First-principles data

* LuSc₃AlN₅ in R3m: r2SCAN meta-GGA (remark: doubtful: it includes the strain energy of another functional's geometry) E_form -1.99 eV per atom
* KSrNb₂O₆ in P4/mmm: MACE-MPA-0 (machine-learned potential) E_form -2.79 eV per atom
* MoSSe in P-6m2: DFT-LDA (remark: doubtful: it includes the strain energy of another functional's geometry) E_form -0.90 eV per atom
* Al7PAs6 in Imm2: PET-OMat-S (machine-learned potential) E_form -0.50 eV per atom
* NiAg in P4/mmm: SevenNet-0 (machine-learned potential) E_form 0.26 eV per atom
* Sr2CoReO6 in I4/m: PBE+U E_form -2.47 eV per atom
* LiSbSe2 in R-3m: SevenNet-0 (machine-learned potential) E_form -0.64 eV per atom
* Pt₃SSe₄Te in Cm: GGA-PBE (remark: doubtful: it includes the strain energy of another functional's geometry) E_form -0.08 eV per atom